Simulation summary

Crystal & System & Method & Result \\
\hline
gaseous SeH(NCO)⁺ & doublet, cation of: hydrido(isocyanato)selenium & ωB97X-D3(BJ) & r(Se-H) 1.477 Å; r(Se-N) 1.747 Å; H–Se–N interatomic angle 93 deg \\
gaseous SeH(SiH3) & - & PBE0-D3(BJ) & interatomic distance between the central selenium atom and the hydrogen atom of the ligand 1.467 Å; interatomic distance between the central selenium atom and the silicon atom of the ligand 2.277 Å; partial charge on the central Se from IAO population analysis -0.26 e; central-atom Se charge from Bader charge analysis -0.53 e \\